B and La co-doped wurtzite AlN (8.33% and 8.33% of cation sites, respectively), stress-free, Al40B4La4N48 SQS supercell, one configuration, monodomain by DFT-PBEsol (remark: not checked against measurements) => stiffness tensor element c11 285 GPa, stiffness tensor element c12 116 GPa, stiffness tensor element c13 115 GPa, stiffness tensor element c33 303 GPa, stiffness tensor element c44 86 GPa
a-InGaZnO (In:Ga:Zn = 1:2:1), O atom (neighbours Ga at 1.84 Å (which has 5 O), Ga at 1.85 Å (4 O), Zn at 2.16 Å (5 O), Zn at 2.44 Å (5 O)), quenched sample no. 1, free of defects, convolved with a 1 eV broadening function, energies calibrated on the observed peak of ZnO by r2SCAN with a full core hole (remark: not checked against measurements; a learned potential made the glass) => O K-edge XANES peak cross-section (only peak) 1.25 Mb
unmodified copper (100), ordered monolayer of the carboxylic acid C7H6O2 (R-COOH → RCOO* + ½ H2, R = phenyl), molecular coverage 5.26 nm⁻², 2 per periodic cell by BEEF-vdW on rev-vdW-DF2 geometries (remark: not checked against measurements) => average reaction energy per adsorbate (uncoated surface and gas as reference, negative = favourable) -0.76 eV, substrate workfunction (WF) before SAM deposition 4.74 eV
gaseous WCp, name: (cyclopentadienyl)tungsten by ωB97M-V without VV10//ωB97X-D3(BJ) (remark: not checked against measurements; a ground state's spin is unsure; a structure keeps a stray imaginary mode) => rotationally averaged electronic polarisability in the static limit 18.2 Å³
gaseous Fe(CO)4(OH2)⁻, doublet, in loosely held pieces, anion of: aquatetracarbonyliron by ωB97X-D3(BJ) => shortest Fe–C interatomic distance 1.759 angstrom
gas-phase ion-pair formation e⁻ + GeMe2 → GeMe⁺ + CH3⁻ + e⁻ by PBE0-D3(BJ)//ωB97X-D3(BJ) (remark: not checked against measurements; a structure keeps a stray imaginary mode) => 0 K thermochemical threshold energy 9.76 eV
elementary step CH3CH2CH3* → CH3CH2CH2* + H* on the Si-terminated (011) surface of PtSi (axes b < a < c) by optB88-vdW//rev-vdW-DF2 (remark: the same calculation in rev-vdW-DF2 missed its lab check) => energy barrier for the surface reaction from the adsorbed initial state 1.33 eV, saddle-point energy with respect to the gaseous reactant 0.93 eV
reaction PHCl(g) → PH(g) + Cl(g) by PBE0-D3(BJ)//ωB97X-D3(BJ) (remark: not checked against measurements) => energy required to break the bond at T = 0 K 3.38 eV
the gas-phase reaction InBr3 + HF → InFBr2 + HBr by ωB97M-V => absolute wavenumber of the transition state's imaginary normal mode 149 cm^-1, breaking F-H bond length in the transition state 1.596 angstrom, breaking In-Br bond length in the transition state 2.822 angstrom, length of the incipient Br-H bond at the first-order saddle point 1.487 angstrom, length of the incipient In-F bond at the first-order saddle point 2.013 angstrom
gaseous MoF2Cl, name: chlorodifluoromolybdenum by ωB97X-D3(BJ) => Mo Hirshfeld charge 0.74 e, Hirshfeld partial charge on each fluorine atom -0.26 e, Cl Hirshfeld charge -0.21 e, Hirshfeld N_α − N_β for the Mo atom 2.71, Hirshfeld spin population per F atom 0.09, Hirshfeld N_α − N_β for the Cl atom 0.11
MoHO2Cl* + H* → MoO2Cl* + H2* on Mo(110) by RPBE//rev-vdW-DF2 => E_a relative to separately adsorbed reactants 1.49 eV
Al on In's site with added H near the interface of amorphous HfO2 on amorphous In3GaZn2O8, 6.9 Å into the amorphous In3GaZn2O8 from interface 1 by DFT-HSE06 (remark: one site in one model; includes a wider rearrangement of the stack; not checked against measurements) => ΔE of the passivation reaction with H2 molecules as reference, E_F = midgap of a-In3GaZn2O8 (ΔE < 0 exothermic) -2.19 eV